{"formula": "Ti3W5", "sg": "Cmmm, orthorhombic", "xc": "DFT-PBEsol", "mean atomic volume [A^3/atom]": 15.5}
{"formula": "CaLa2O4", "sg": "Fd-3m, cubic", "xc": "r²SCAN+D3(BJ)", "theoretical energy gap [eV]": 4.32}
{"formula": "NbFe2In", "sg": "Fm-3m, cubic", "case": "+2% equibiaxial strain in (110)", "xc": "MACE-MPA-0 (machine-learned potential)", "lowest ω_opt(Γ) (< 0 if imaginary) [1/cm]": 148.9}
{"formula": "Zr2CoGe", "sg": "P21/m", "xc": "HSEsol", "mean atomic volume [A^3/atom]": 17.2}